Computed values

HSEsol gives the (100) facet of SnPtO₄ [Cmmm] (16.3 Å thick layer) an electron affinity of 7.04 eV.
DFT (PBEsol) predicts that the (010) facet of VNbO₄ [C2/c] (10.0 Å thick layer) has a work function Φ of 5.33 eV.
HISS predicts that NaO (disodium peroxide) [P6₃/mmc] has a calculated band gap of 5.02 eV.
EV93 predicts that BaInSnH [P3m1] has a calculated widest gap in the density of states around E_F of 0.588 eV and a calculated E_gap (HOMO-LUMO) of 0.588 eV.